Task: estimate the transition-state theory on optB88-vdW//r2SCAN+rVV10 (no better than guessing on published processes) result for the initial uptake of bis(ethylcyclopentadienyl)ruthenium after the inhibitor trimethoxy(propyl)silane (100 Pa; a full layer wherever it stays) on bare Ru(0001) versus AlN(0001), with NH2 on three in four of the top Al atoms and NH3 on the rest (precursor at 10 Pa) (remark: r2SCAN+rVV10 missed its lab check on sticking probabilities; first steps on ideal surfaces, not a film's selectivity; this approach missed its lab check on selectivity; uptake on AlN may be too low; uptake on Ru(0001) is rough).
Answer: base-10 logarithm of the uptake rate on Ru(0001) relative to AlN at 150 °C 15.1, base-10 logarithm of the uptake rate on Ru(0001) relative to AlN at 250 °C 12.0 and base-10 logarithm of the uptake rate on Ru(0001) relative to AlN at 350 °C 9.9